Simulation summary

Compound & System & Method & Remark & IP [eV] \\
\hline
SnAt2 & sheet, two layers, parallel, At over At & r2SCAN+rVV10 & - & 5.40 \\
lutetium oxybromide & sheet, two layers, parallel, Br over O & HISS+SOC & - & 8.24 \\
Te2As2S & sheet, two layers, parallel, Te over As & rVV10 & - & 5.08 \\
SiP & sheet, two layers, turned 180°, P over Si & HSEsol & - & 6.01 \\
Te₂Se & sheet, two layers, parallel, Te over Te & r2SCAN+rVV10 & doubtful: a label or description may not fit the structure that was computed & 5.83 \\
zinc metastannate & sheet & HSE06+D3(BJ) & doubtful & 6.20 \\
PbAt₂ & sheet, two layers, parallel, At over a deeper At & rev-vdW-DF2 & - & 5.95 \\
ordered AgBr₀.₅I₀.₅ & sheet, two layers, parallel, I over a hollow & rev-vdW-DF2 & doubtful & 6.25 \\
SrH₂S₂ & sheet, two layers, turned 180°, H over H & rVV10 & - & 5.38 \\
GaAlSeS & sheet, two layers, parallel, Se over Se & rVV10 & doubtful & 5.17 \\
Sb₂SSe₂ & sheet, two layers, parallel, Se over S & rev-vdW-DF2 & - & 5.46 \\
VSe₂H & sheet, two layers, turned 180°, Se over H & LDA & - & 5.73 \\
CaMgSbI & sheet, two layers, parallel, I over Sb & r²SCAN & - & 5.43 \\
PbZnSeTe & sheet & HSE06+D3 & doubtful & 6.16 \\
NbS2H & sheet, two layers, turned 180°, S over Nb & r2SCAN+rVV10 & - & 6.52 \\
Po₂Bi₂S & sheet, two layers, parallel, Po over S & HSE06+D3 & - & 5.07 \\